Simulation summary

r2SCAN run on CeRu4Sn6 [I-42m], (100) surface, 10.3 Å film finished: mean nearest-neighbour (NN) spacing = 2.652 Å, film thickness t from the outermost nuclear positions = 9.288 Å, closest atom–atom distance = 2.573 Å
r2SCAN run on Pt4Sc5Sn(110) [P4/mmm], 9.2 Å film finished: mean nearest-neighbour (NN) spacing = 2.781 Å, film thickness t from the outermost nuclear positions = 7.186 Å, closest atom–atom distance = 2.628 Å
HSE06 run on digallium pentatelluride (Ga2Te5) [I4/m], (101) face, 5.1 Å film finished: mean nearest-neighbour (NN) spacing = 2.677 Å, film thickness t from the outermost nuclear positions = 3.580 Å, closest atom–atom distance = 2.612 Å
r2SCAN run on AlCu2Ni(100) [I-4m2], 3.6 Å film finished: mean nearest-neighbour (NN) spacing = 2.402 Å, film thickness t from the outermost nuclear positions = 2.129 Å, closest atom–atom distance = 2.397 Å
PBEsol run on InNp2Pd2(100) [P4/mbm], 7.5 Å film (remark: not the ground state) finished: mean nearest-neighbour (NN) spacing = 2.820 Å, film thickness t from the outermost nuclear positions = 6.022 Å, closest atom–atom distance = 2.805 Å
r2SCAN run on InIrO4(001) [P21/c], 13.1 Å film finished: mean nearest-neighbour (NN) spacing = 1.951 Å, film thickness t from the outermost nuclear positions = 12.22 Å, closest atom–atom distance = 1.831 Å
r2SCAN run on Co2PdNi3 [C2/m], (010) surface, 11.4 Å film finished: mean nearest-neighbour (NN) spacing = 2.459 Å, film thickness t from the outermost nuclear positions = 10.05 Å, closest atom–atom distance = 2.423 Å
r2SCAN run on MoZn3(111) [Pm-3m], 6.6 Å film finished: mean nearest-neighbour (NN) spacing = 2.626 Å, film thickness t from the outermost nuclear positions = 4.607 Å, closest atom–atom distance = 2.578 Å
HSE06 run on NbO6SnTa(010) [Cm], 7.7 Å film finished: mean nearest-neighbour (NN) spacing = 1.875 Å, film thickness t from the outermost nuclear positions = 7.163 Å, closest atom–atom distance = 1.778 Å
r2SCAN run on GaLaPd2(10-10) [P63/mmc], 11.4 Å film finished: mean nearest-neighbour (NN) spacing = 2.692 Å, film thickness t from the outermost nuclear positions = 9.952 Å, closest atom–atom distance = 2.556 Å
r2SCAN run on Nb2RuSi2 [P4/mbm], (100) surface, 6.1 Å film finished: mean nearest-neighbour (NN) spacing = 2.483 Å, film thickness t from the outermost nuclear positions = 5.127 Å, closest atom–atom distance = 2.327 Å
r2SCAN run on Pt5Sn(010) [Cmmm], 11.9 Å film finished: mean nearest-neighbour (NN) spacing = 2.756 Å, film thickness t from the outermost nuclear positions = 9.714 Å, closest atom–atom distance = 2.739 Å
r2SCAN run on CuNiPd(110) [I4mm], 7.5 Å film finished: mean nearest-neighbour (NN) spacing = 2.445 Å, film thickness t from the outermost nuclear positions = 5.856 Å, closest atom–atom distance = 2.405 Å
r2SCAN run on BiSn2Zn(11-20) [R3m], 6.5 Å film finished: mean nearest-neighbour (NN) spacing = 2.820 Å, film thickness t from the outermost nuclear positions = 5.185 Å, closest atom–atom distance = 2.702 Å
r2SCAN run on Au4HfSc(010) [C2/m], 8.8 Å film finished: mean nearest-neighbour (NN) spacing = 2.778 Å, film thickness t from the outermost nuclear positions = 7.003 Å, closest atom–atom distance = 2.725 Å
r2SCAN run on ordered TaW4.5Mo0.5(10-10) [P-3m1], 7.8 Å film finished: mean nearest-neighbour (NN) spacing = 2.616 Å, film thickness t from the outermost nuclear positions = 6.356 Å, closest atom–atom distance = 2.527 Å
HSE06 run on tantalum nitride (TaN) [I41md], (110) face, 17.4 Å film finished: mean nearest-neighbour (NN) spacing = 2.168 Å, film thickness t from the outermost nuclear positions = 16.29 Å, closest atom–atom distance = 2.084 Å
PBEsol run on CoNi2Pd(11-20) [R3m], 6.4 Å film finished: mean nearest-neighbour (NN) spacing = 2.395 Å, film thickness t from the outermost nuclear positions = 5.429 Å, closest atom–atom distance = 2.316 Å
r2SCAN run on Co2Ni3(0001) [R-3m], 10.0 Å film finished: mean nearest-neighbour (NN) spacing = 2.446 Å, film thickness t from the outermost nuclear positions = 8.064 Å, closest atom–atom distance = 2.445 Å
r2SCAN run on Ba2IrO3 [Immm], (010) surface, 4.0 Å film finished: mean nearest-neighbour (NN) spacing = 2.153 Å, film thickness t from the outermost nuclear positions = 2.591 Å, closest atom–atom distance = 1.942 Å
r2SCAN run on MgSc2Pd4Sn [R-3m], (11-20) surface, 4.6 Å film finished: mean nearest-neighbour (NN) spacing = 2.643 Å, film thickness t from the outermost nuclear positions = 2.543 Å, closest atom–atom distance = 2.599 Å
HSE06 run on CaClNSr(11-20) [R3m], 7.5 Å film finished: mean nearest-neighbour (NN) spacing = 2.440 Å, film thickness t from the outermost nuclear positions = 5.991 Å, closest atom–atom distance = 2.238 Å
HSE06 run on C2ScSe2Y3(11-20) [P3m1], 7.3 Å film finished: mean nearest-neighbour (NN) spacing = 2.378 Å, film thickness t from the outermost nuclear positions = 6.231 Å, closest atom–atom distance = 2.098 Å
r2SCAN run on MoN2Zr(10-10) [P31m], 10.6 Å film finished: mean nearest-neighbour (NN) spacing = 2.032 Å, film thickness t from the outermost nuclear positions = 9.258 Å, closest atom–atom distance = 1.817 Å